DFT results

Crystal, Symmetry, System, Theory, Remark, "Change in relaxed work of separation per Pt atom (bulk-to-surface segregation energy, negative if embrittling) [eV]", "Relaxed (W_sep − W_sep,pure)/W_sep,pure [%]", Relaxed W_sep (total for the two surfaces) [J m⁻²]
tantalum nitride (TaN), "P-6m2, #187", "(10-10) cleavage through a layer of substitutional Pt on Ta sites, WC-type, Pt at 2.95 atoms/nm² (1 per 4 primitive cells of the plane), neutral cell, cleavage between planes 1.70 Å apart, N outermost on one fracture face and Ta on the other", r2SCAN meta-GGA, "not checked against measurements; r2SCAN probably overstates the clean faces' magnetism; the clean faces are a reconstruction, which may need heat to form", -1.77, -20.1, 3.33